DFT results

formula	space group	case	functional	remark	result	lab value
As1 Ga5 P4	Cm	-	GLLB-SC	-	mean electron effective mass 0.33 electron masses	-
chalcopyrite CuInS2	I-42d	(1 1 0)-oriented surface, 7.8 Å thin film	PBEsol	-	electron affinity 4.40 eV	CuInS2 (chalcopyrite, I-42d): electron affinity 4.04 eV
Ga1 Hg1 O4 Sc1	R3m	(11-20)-oriented surface, 5.0 Å thin film	PBEsol	-	mean distance to the nearest neighbour 1.875 Å; distance between the film's outermost nuclei 5.598 Å; shortest distance between two atoms 1.776 Å	-
As2 Na2 Pd1	Cmcm	-	PBE	-	lattice constant a 5.986 Å; lattice constant b 13.53 Å; lattice constant c 5.770 Å; density 4.295 g/cm³; mean distance to the nearest neighbour 2.722 Å; shortest distance between two atoms 2.465 Å	-
Al2 In1 P3	P3m1	neutral Al vacancy (site 2 of 2), supercell size: 24 atoms	PBEsol	doubtful	mean outward shift of the defect site's first shell of neighbours -0.061 Å	-
Pt2 S7 Se1 Sn2	Cm	2D sheet, 2-layer-thick film	r2SCAN+D3(BJ)	-	cleavage energy 0.32 J/m²	-
ilmenite-type LiNbO3	R-3	(11-20) surface, 5.2 Å film	PBEsol	-	mean distance to the nearest neighbour 1.886 Å; distance between the film's outermost nuclei 4.442 Å; shortest distance between two atoms 1.796 Å	-
alpha-GeSe	Pnma	sheet, 3 layers	LDA	doubtful	cleavage energy 0.40 J/m²	-
rutile TiO2	-	(1 0 0)-oriented surface, 11.6 Å thin film	HSE06	-	computed smallest direct gap 3.523 eV	bulk TiO2 (rutile, P42/mnm): smallest direct gap 3.2 eV
K2 Nb1 O6 Ta1	Fm-3m	-	PBE	-	computed band gap 1.78 eV	KTa0.5Nb0.5O3 (alloy): band gap 3.6 eV
Cu1 Rh1	P-6m2	-	r2SCAN+rVV10	-	net magnetic moment 0.31 μB per atom	-
Co1 Pt1 Si2	-	(010) thin film, ca. 12 Å thick, in the ordered crystal's own setting	r2SCAN	-	work function 4.70 eV	-